DFT results

crystal & system & theory & remark & isotropic hyperfine parameter a for zirconium-91 [MHz] \\
\hline
m-zirconium(IV) oxide & (H$_{\mathrm{i}}$–C$_{\mathrm{O}}$) defect complex, charge 0, spin 1/2, on the O site with 3 Zr at a mean 2.09 Å, about C1 symmetry, nucleus: Zr with 6 O at 2.04 to 2.29 Å and 1 C at 2.33 Å, 2.33 Å from the atom with the most spin & r²SCAN on HSE06 geometries & this charge is never the stable one; the isotropic part is numerically unsure by about 3 MHz; the isotropic part lacks core polarization; in a test radical the isotropic part was over 25% off the all-electron value & -34.8 \\